Compound; Symmetry; System; Functional; Result
Zr2CoNiSb2(110) surface; I-42d, no. 122; 6.4 Å thick film; r2SCAN+rVV10; density of states within about 0.2 eV of the Fermi energy 0.486 states/eV per atom
Sc3PtGa2Al3; P-62m, no. 189; Mn substituting for Sc, 1 out of 9; HSE06; "density of states within about 0.4 eV of the Fermi energy 0.193 states/eV per atom; DOS spin polarization near EF 7.92 %; total spin moment per cell 4.715 Bohr magnetons; max. atomic spin moment ms 4.474 Bohr magnetons"
Sc4TiIr5; P4/mmm, no. 123; vanadium substituting for Ti, 1 out of 4; r2SCAN; "density of states within about 0.4 eV of the Fermi energy 0.407 states/eV per atom; DOS spin polarization near EF 10.62 %; total spin moment per cell 2.432 Bohr magnetons; max. atomic spin moment ms 1.778 Bohr magnetons"
TaNb4Cu4Si4; I4/m, no. 87; -; r2SCAN+D3(BJ)-ATM; density of states within about 0.4 eV of the Fermi energy 0.300 states/eV per atom